First-principles data

NiO (R-3m, #166), +2% equibiaxial strain in (11-20) by GGA-PBEsol → maximum site-projected spin moment 1.273 μB, strain energy per atom 6.147 meV/atom, average of the two in-plane principal stresses (tension taken as positive) 5.756 GPa [experiment: unstrained NiO (NaCl type, rhombohedrally distorted, R-3m): ordered moment = 1.8 μB (for Ni)]
H2MnO2, 2D slab, under an in-plane biaxial strain of -1% by r²SCAN → maximum site-projected spin moment 4.563 μB, strain energy per atom 1.277 meV/atom, average in-plane stress σ_2D (+ tensile, − compressive) -0.822 N/m
Cr2I2ClBr3, 2D slab, under an in-plane biaxial strain of -0.5% by PBEsol+U → maximum site-projected spin moment 3.195 μB
Ta4MnS8 (P63/mmc) by GGA-PBE → maximum site-projected spin moment 3.887 μB [experiment: Mn0.25TaS2 (alloy): ordered moment = 4.2 μB (for Mn, 4.2 K)]